DFT results

Calculations on an added F atom (bonded to 3 In at 2.20 to 2.27 Å; 6.8 Å into the amorphous In3GaZn2O8 from the other interface) at an O vacancy with added 2 F (charge 0; 6.6 Å into the amorphous In3GaZn2O8 from the interface) in a stack of amorphous Al2O3/amorphous In3GaZn2O8 heterostructure with HSE (remark: one small model of the interface; includes a wider rearrangement of the stack) yield a ground-state F partial charge from intrinsic atomic orbitals of -0.50 e. Calculations on an added F atom (bonded to 1 Si at 1.61 Å; 1.8 Å into the amorphous SiO2 from the interface) at a Si dangling bond (backed by two O and one Si) with added F (charge 0; 1.6 Å into the amorphous SiO2 from the interface) in a stack of SiO2 on Si(111) with HSE (remark: one small model of the interface) yield a ground-state F partial charge from intrinsic atomic orbitals of -0.54 e.